First-principles data

Y$_{2}$ScGaN$_{4}$ (R$\bar{3}$m, no. 166), -3% uniaxial strain parallel to [1$\bar{1}$00] | r²SCAN | mean transverse strain ε$_{trans}$: 1.260 %
MoIr (R$\bar{3}$m, no. 166) | rSCAN | DOS within ~0.2 eV of E$_{F}$: 0.771 states/eV per atom | Fermi velocity averaged over the Fermi surface: 6.600 10⁵ m/s | relative total energy (P$\bar{3}$m1 phase taken as zero): -232.2 meV atom⁻¹
Ti$_{2}$PtCu (P4mm, no. 99) | MACE-MPA-0 (machine-learned potential) | lowest q = 0 optical phonon frequency ν$_{opt}$ (minus sign if imaginary): 121.9 1/cm
LaBiIn$_{2}$O$_{6}$ (P$\bar{3}$m1, no. 164) | MACE-MPA-0+D3(BJ) (machine-learned potential) | average volume per atom: 16 Å³ per atom
WBiI (P$\bar{6}$m2, no. 187), pressure: 1 GPa | LDA | DOS within ~0.2 eV of E$_{F}$: 0.940 states/eV per atom
GaAlPAs (Pmm2, no. 25), -2.4% uniaxial strain parallel to [010] | PBE0@PBE | computed band gap E$_{g}$: 2.3 eV
Ge$_{4}$SSe$_{2}$Te (Pm, no. 6) | rev-vdW-DF2 | directionally averaged hole effective mass (harmonic mean): 0.566 m0
bcc Mo, relaxed from Fmmm | GGA-PBEsol | DOS within ~0.2 eV of E$_{F}$: 0.621 states/eV per atom | Fermi velocity averaged over the Fermi surface: 7.862 10⁵ m/s | E − E$_{bcc}$: -0.01 meV atom⁻¹